| Compound | System | Theory | Remark | Energy change per molecule on reaction of the gas with the uncoated surface (negative if energy is released) [eV] |
|---|---|---|---|---|
| pristine (110) facet of Cu | ordered monolayer of the thiol C10H5F17S (R-SH → RS* + ½ H2, R = 1H,1H,2H,2H-perfluorodecyl), 3.19 molecules per nm², 2 per cell | optB88-vdW on rev-vdW-DF2 geometries | not checked against measurements; without the metal adatoms that real thiolates bind; a thicker slab binds a little more weakly | -2.61 |
| hydroxylated monoclinic ZrO2(-111), with 4.5 bridging OH per nm² | ordered monolayer of the aminosilane C10H17NSi (O-H* + R-SiMe2(NMe2) → O-SiMe2R* + HNMe2, R = phenyl), 2.25 molecules per nm², 1 per cell | BEEF-vdW on rev-vdW-DF2 geometries | not checked against measurements | -0.97 |